Simulation summary

compound & symmetry & observed & functional & remark & result \\
\hline
AlCrF$_5$ & Immm & - & r2SCAN+U & - & gap slope with pressure -4.0 meV/GPa; calculated gap slope with log volume 0.42 eV; calculated least direct gap slope with log volume 0.35 eV; log moment slope with log volume 0.01; hydrostatic bulk modulus 106 GPa \\
Ca$_2$ScSbO$_6$ & P2$_1$/m & - & DFT (r2SCAN) & - & gap slope with pressure 35.5 meV/GPa; calculated gap slope with log volume -5.64 eV; calculated least direct gap slope with log volume -5.81 eV; hydrostatic bulk modulus 159 GPa \\
BaCaS2 & P63/mmc & - & r2SCAN+rVV10 & - & gap slope with pressure -27.8 meV/GPa; calculated gap slope with log volume 1.46 eV; calculated least direct gap slope with log volume 0.91 eV; hydrostatic bulk modulus 52.6 GPa \\
Ba$_2$ZnBi$_2$ & Ibam & - & r2SCAN+rVV10 & - & gap slope with pressure -26.2 meV/GPa; calculated gap slope with log volume 0.86 eV; calculated least direct gap slope with log volume 1.09 eV; hydrostatic bulk modulus 32.9 GPa \\
AgAlGeTe4 & I-4 & - & r2SCAN+rVV10 & - & gap slope with pressure -98.3 meV/GPa; calculated gap slope with log volume 3.33 eV; calculated least direct gap slope with log volume -1.40 eV; hydrostatic bulk modulus 33.9 GPa \\
BaMo$_2$TeO$_9$ & P2$_1$ & - & DFT (r2SCAN) & - & gap slope with pressure -33.6 meV/GPa; calculated gap slope with log volume 1.87 eV; calculated least direct gap slope with log volume 1.53 eV; hydrostatic bulk modulus 55.5 GPa \\
C$_{14}$H$_{12}$Cl$_2$O$_2$ & P-1 & - & r2SCAN+rVV10 & - & gap slope with pressure -185 meV/GPa; calculated gap slope with log volume 2.24 eV; calculated least direct gap slope with log volume 1.02 eV; hydrostatic bulk modulus 12.1 GPa \\
C$_{10}$H$_{16}$Cu$_3$N$_{10}$Zn & P-1 & - & r2SCAN+rVV10 & - & gap slope with pressure -86.5 meV/GPa; calculated gap slope with log volume 1.57 eV; hydrostatic bulk modulus 18.1 GPa \\
Ca$_5$BiP$_2$ & I4/mcm & - & r2SCAN+rVV10 & - & gap slope with pressure 40.8 meV/GPa; calculated gap slope with log volume -1.79 eV; calculated least direct gap slope with log volume -0.26 eV; log moment slope with log volume 0.00; hydrostatic bulk modulus 43.8 GPa \\
TlTbP$_2$Se$_6$ & P2$_1$ & - & r2SCAN+rVV10 & 4f levels left out & gap slope with pressure -100 meV/GPa; calculated gap slope with log volume 2.90 eV; calculated least direct gap slope with log volume 2.51 eV; hydrostatic bulk modulus 29.0 GPa \\
Ca$_4$P$_6$O$_{19}$ & P-1 & - & DFT (r2SCAN) & - & gap slope with pressure 63.7 meV/GPa; calculated gap slope with log volume -4.36 eV; calculated least direct gap slope with log volume -4.33 eV; hydrostatic bulk modulus 68.5 GPa \\
Sr$_3$O$_2$(AsO$_4$) & Cmc2$_1$ & - & DFT (r2SCAN) & - & gap slope with pressure -7.3 meV/GPa; calculated gap slope with log volume 0.44 eV; calculated least direct gap slope with log volume 0.38 eV; log moment slope with log volume 0.14; hydrostatic bulk modulus 60.7 GPa \\
SrCa$_2$VF$_8$ & P2/m & - & r2SCAN+U & - & gap slope with pressure -3.8 meV/GPa; calculated gap slope with log volume 0.31 eV; calculated least direct gap slope with log volume 0.20 eV; log moment slope with log volume 0.03; hydrostatic bulk modulus 82.0 GPa \\
C$_4$H$_8$N$_{10}$O$_2$ & P-1 & - & r2SCAN+rVV10 & - & gap slope with pressure 2.8 meV/GPa; calculated gap slope with log volume -0.06 eV; calculated least direct gap slope with log volume -0.06 eV; hydrostatic bulk modulus 20.8 GPa \\
Tl$_2$TiGe$_3$O$_9$ & P6$_3$/m & - & DFT (r2SCAN) & - & gap slope with pressure -27.7 meV/GPa; calculated gap slope with log volume 2.02 eV; calculated least direct gap slope with log volume 2.02 eV; hydrostatic bulk modulus 73.1 GPa \\
rock-salt RbI & Fm-3m & pressure slope of the gap = 197 meV/GPa (NaCl structure, from exciton energy shift), bulk modulus = 10.532 GPa (isothermal) & r2SCAN+rVV10 & - & gap slope with pressure 191 meV/GPa; calculated gap slope with log volume -2.41 eV; calculated least direct gap slope with log volume -2.41 eV; hydrostatic bulk modulus 12.6 GPa \\
NbNiIn & F-43m & - & DFT (r2SCAN) & - & gap slope with pressure -2.3 meV/GPa; calculated gap slope with log volume 0.34 eV; calculated least direct gap slope with log volume 0.34 eV; hydrostatic bulk modulus 149 GPa \\
Cs$_3$Lu$_2$Cl$_9$ & R-3c & - & r2SCAN+rVV10 & - & gap slope with pressure -95.9 meV/GPa; calculated gap slope with log volume 1.75 eV; calculated least direct gap slope with log volume 1.75 eV; hydrostatic bulk modulus 18.2 GPa \\
Y$_2$Bi$_4$S$_9$ & P-3c1 & - & r2SCAN+rVV10 & - & gap slope with pressure -9.4 meV/GPa; calculated gap slope with log volume 0.65 eV; calculated least direct gap slope with log volume 0.65 eV; hydrostatic bulk modulus 68.8 GPa \\
Au$_3$F$_8$ & P2$_1$/c & - & r2SCAN+rVV10 & - & gap slope with pressure 2.6 meV/GPa; calculated gap slope with log volume -0.08 eV; calculated least direct gap slope with log volume 1.22 eV; log moment slope with log volume 0.06; hydrostatic bulk modulus 31.0 GPa \\
C$_8$H$_2$O$_4$Cl$_4$ & P2$_1$/c & - & r2SCAN+rVV10 & - & gap slope with pressure -330 meV/GPa; calculated gap slope with log volume 3.96 eV; calculated least direct gap slope with log volume 2.60 eV; hydrostatic bulk modulus 12.0 GPa \\
AgV2AsO8 & P-3m1 & - & DFT (r2SCAN) & - & gap slope with pressure -66.2 meV/GPa; calculated gap slope with log volume 4.10 eV; calculated least direct gap slope with log volume 3.91 eV; hydrostatic bulk modulus 61.9 GPa \\
Cs$_2$SrP$_2$O$_7$ & C2/c & - & DFT (r2SCAN) & - & gap slope with pressure 113 meV/GPa; calculated gap slope with log volume -5.37 eV; calculated least direct gap slope with log volume -5.37 eV; hydrostatic bulk modulus 47.5 GPa \\
ordered Sn$_{0.5}$Ge$_{0.5}$O$_2$ & Cmmm & - & DFT (r2SCAN) & - & gap slope with pressure 52.4 meV/GPa; calculated gap slope with log volume -11.8 eV; calculated least direct gap slope with log volume -11.8 eV; hydrostatic bulk modulus 226 GPa \\